First-principles data

amorphous InGaZnO4 (cooled at 270 K/ps), O atom (bonded to 2 In and 2 Zn; 3.83 Å from the defect) at an O vacancy holding one H (charge +1; as H on metal; the missing O was bonded to 1 In, 1 Ga and 2 Zn; nearest metals Zn at 1.6 Å, In at 2.2 Å, Zn at 2.6 Å, Ga at 3.1 Å and In at 3.4 Å) / DFT (r2SCAN) (remark: not checked against measurements; a learned potential made the glass; includes a lasting rearrangement of the glass; without the cell's charged background, about 0.2 eV higher per unit of positive charge; with the core hole its sign may differ) / initial-state chemical shift of the O 1s binding energy from its mean in the defect-free film 0.12 eV / initial-state O 1s core-level binding energy shift relative to the same atom in the defect-free structure -0.03 eV
monoclinic (P21/c) Hf0.5Zr0.5O2 with W on 6.25% of the cation sites and compensating vacancies on 3.12% of the cation sites, stress-free, one quasi-random Zr15Hf14W2O64 cell / DFT (PBEsol) / mean strain-clamped static permittivity, electronic plus ionic 20.6 / smallest eigenvalue of the static ε_r tensor at zero strain change 16.7 / intermediate principal clamped static permittivity ε^S 21.7 / ε_max^S (static, largest principal value) 23.2
gas-phase negative ion formation via e⁻ + TiCl2I → TiClI⁻ + Cl / ωB97M-V//ωB97X-D3(BJ) (remark: not checked against measurements; a ground state's spin is unsure) / thermodynamic threshold (T = 0 K) 2.84 eV
reaction Ir(cod)(Cp)* + O* → Ir(cyclo[CCHCHCHCH])(cod)* + OH* on Ir(211), cod: 1,5-cyclooctadiene / r2SCAN+rVV10//rev-vdW-DF2 (remark: this method puts whole depositions too far uphill) / ΔE_rxn (species adsorbed separately) -3.33 eV
the gas-phase dissociative ionization e⁻ + SnCl3(OPh) → SnCl2(OPh)⁺ (rearranged) + Cl + 2 e⁻ / B2GP-PLYP-D3(BJ)//ωB97X-D3(BJ) (remark: not checked against measurements) / thermodynamic threshold (T = 0 K) 10.80 eV
aqueous reaction H11N5Si3 (SMILES N[Si]1(N)N[SiH2]N[SiH2]N1) + H3PO4 → Si(NH2)2(OP(O)(OH)2)(NHSiH2NHSiH2NH2), in pure water, 1 M undissociated molecules, continuum solvation only / r2SCAN-D4/SMD//B3LYP-D4 (remark: checked against only a few measurements) / free energy of reaction ΔG_r (T = 25 °C) -71.4 kJ mol⁻¹
dissociative electron capture by gaseous BCl(AsH3) to form the BCl⁻ anion and neutral AsH3 / CCSD(T)//ωB97X-D3(BJ) (remark: not checked against measurements; the neutral has a lower form) / thermodynamic threshold (T = 0 K) 0.13 eV
Cu at the (20-21)[1-210] symmetric tilt grain boundary in hcp Ru, substituting for Ru, 1.39 solute atoms per nm² / r2SCAN + Landauer transport (remark: this method missed its lab check on pure metals' clean boundaries; may not be converged) / excess specific resistance relative to the clean boundary 0.067 fΩ m² / AR 0.534 fΩ m² / mean electron reflection probability 44.5 % / G/A (Landauer) 0.8336 ×10¹⁵ S/m²